MgCe (Pm-3m) by PBE (remark: doubtful: the gap is so narrow that the bands may be crossed or inverted) → computed smallest direct gap 0.129 eV